Crystal  Symmetry  Functional  Mean density of states in a window of roughly ±0.4 eV centred on E_F [states/eV per atom]
Zr4HfSe7Te3  #156  HSE06+D3(BJ)  0.153